SevenNet-l3i5 (machine-learned potential) predicts that Sr3Pd3Ga2Sn (space group Cm) has an energy per atom referenced to the Amm2 atomic arrangement of 1.492 meV/atom.

optB88-vdW gives orthorhombic tungsten molybdenum chromium carbide WMo2CrC4 (space group Imm2, orthorhombic) (ordered Imm2 structure with 44% unlike-atom pairs) (remark: doubtful: it includes the strain energy of another functional's geometry) an energy per atom referenced to the Amm2 atomic arrangement of 0.045 meV/atom.